Calculations on MoF6 adsorbed on a full inhibitor layer of trimethoxy(propyl)silane (bound by Si(nPr)(OMe)3 + H* → SiC5H13O2* + CH4O; 2.8 per nm²), less one molecule per cell, on a-SiO₂ slab with 4.1 surface OH per nm² (1.45 nm² cell, gas at 10 Pa) with transition-state theory on HSE06-D3(BJ)//r2SCAN+rVV10 (remark: not checked against measurements; one patch of a glass that a learned potential made; the slab has a lower form; with estimated vibrations) yield a log10(θ) at adsorption-desorption equilibrium for the intact molecule, 400 °C, reactions ignored of -8.3.
With r2SCAN ΔSCF on HSE06 geometries, we obtain for an O atom (bonded to 1 Hf at 1.96 Å and 2 La at 2.42 to 2.44 Å; 1.5 Å into the amorphous La2O3 from the interface) in a stack of amorphous La₂O₃ film on amorphous HfO₂ (remark: atoms' shifts narrowly missed their lab check; one small model of the interface) an O 1s binding energy shift relative to the average inside the amorphous La₂O₃ of 0.36 eV.
Calculations on SiC (polytype 3C, space group F-43m, dopant Ge, Si-site dopant occupancy 3.7%, concentration 1.8×10²¹ cm⁻³) (periodic array of neutral dopants, at the undoped r2SCAN lattice, site symmetry -43m) with DFT-r2SCAN (remark: not checked against measurements) yield a mean Ge nearest-neighbour bond length of 1.953 Å, a distance of Ge from the ideal lattice position of 0.00 Å and an average nearest-neighbor distance of the replaced atom in the undoped crystal of 1.887 Å.
Calculations on vacancy-compensated Mn-doped Pca2₁ ZrO₂, Mn on 3.12% of cation sites and vacancies on 1.56% of O sites (stress-free, one quasi-random Zr31MnO63 cell, single domain, axis 1 the long one and 3 along the polarization as counted from fluorite) with DFT (LDA) (remark: not checked against measurements) yield an elastic stiffness constant C11 of 381 GPa, an elastic stiffness constant C22 of 377 GPa, an elastic stiffness constant C33 of 369 GPa, an elastic stiffness constant C23 of 130 GPa, an elastic stiffness constant C13 of 126 GPa and an elastic stiffness constant C12 of 158 GPa.